Q: What does r²SCAN give for the 13 non-hydroxyl O atoms (those within 4 Å of the defect) at interstitial H (charge +1; as a hydroxyl; nearest metals In at 2.4 Å, Ga at 2.5 Å, In at 2.6 Å, Ga at 3.0 Å and Ga at 3.4 Å) in indium gallium oxide (amorphous, 1 In per 5 Ga) (remark: not checked against measurements; a learned potential made the glass; without the cell's charged background, about 0.2 eV higher per unit of positive charge)?
A: The mean initial-state O 1s binding-energy shift (relative to the same atoms without the defect) is 0.10 eV.

Q: What does optB88-vdW//r2SCAN+rVV10 give for the reaction [C2H3O2]* + RuCp2 → C5H5* + [C2H3O2]Ru(C5H5)* (RuCp2 = bis(cyclopentadienyl)ruthenium) at a full inhibitor layer of acetic acid (bound by AcOH → C2H3O2* + ½ H2; 7.6 per nm²) on bare Ru(0001) slab (1.57 nm² supercell) (remark: not checked against measurements; from a constrained structure, not a true saddle)?
A: The transition-state energy (relative to the separated reactants) is 5.77 eV and the activation barrier (from the adsorbed state) is 6.24 eV.

Q: What does PBE0-D3(BJ)//ωB97X-D3(BJ) give for electron-impact ion-pair formation from gas-phase WS3 giving WS2⁺ and S⁻ (remark: not checked against measurements)?
A: The thermochemical threshold energy at 0 K is 10.74 eV.

Task: estimate the transition-state theory on optB88-vdW//r2SCAN+rVV10 result for the reaction Hf(OiPr)4 → C12H27HfO4* + H* (by C-H scission; Hf(OiPr)4 = tetraisopropoxohafnium) at a full inhibitor layer of butanethiol (bound by BuSH → C4H9S* + ½ H2; 6.1 per nm²), less one molecule per cell, on bare Cu(111) slab (1.48 nm² periodic slab, gas held at 10 Pa) (remark: not checked against measurements; a surface atom is drawn up, over an unknown barrier; an unconfirmed saddle; assumes that the H is carried off; with estimated vibrations).
Answer: log10 of the net rate per site in s⁻¹, ignoring competing reactions (150 °C) -10.7, log10 of the net rate per site in s⁻¹, ignoring competing reactions (250 °C) -9.5 and log10 of the net rate per site in s⁻¹, ignoring competing reactions (350 °C) -8.6

Task: estimate the r2SCAN-D4//ωB97X-D3(BJ) result for the gas-phase dissociative ionization e⁻ + AlMe2(OtBu) → AlMe2⁺ + OtBu + 2 e⁻ (remark: not checked against measurements).
Answer: thermochemical threshold energy at 0 K 11.07 eV

Q: What does r²SCAN give for B4-type ZnO with 25% of its cation sites occupied by Mg, columnar dopant ordering along the c axis (fully relaxed Zn36Mg12O48 supercell, single-domain) (remark: the same calculation in r2SCAN+rVV10 missed its lab check)?
A: The piezoelectric constant d33 is 12.9 pm/V, the piezoelectric constant d31 is -6.1 pm/V, the piezoelectric constant d15 is -11.3 pm/V and the piezoelectric constant d33,f of a clamped film (along c) is 6.54 pm/V.

Task: estimate the r2SCAN+rVV10 result for one N2 molecule in amorphous silicon oxycarbide with 9% C and no H (modelled as Si42C10O64) (at one cell's bottleneck, in a ring of 10 Si, 1 C and 9 O atoms, centred 2.35 Å from the nearest atom of the undisturbed glass, closest contact N to O 2.56 Å) (remark: not checked against measurements; the glass is a bond-switching model; for the intact gas, which may also react with the glass).
Answer: barrier to permeation (highest point of the easiest path through the glass, relative to the free gas) 0.61 eV, barrier to diffusion (highest point of the easiest path through the glass, relative to the lowest site) 0.92 eV and zero-point correction to the barrier to permeation 0.05 eV

Task: estimate the r2SCAN+rVV10 result for wz-GaN:Mg,Zr with 16.7% Mg and 16.7% Zr as percentages of all cation sites ((0001) film, +2% biaxial strain, one Ga32Mg8Zr8N48 SQS) (remark: not checked against measurements).
Answer: lattice constant a 3.352 Å and lattice constant c 5.110 Å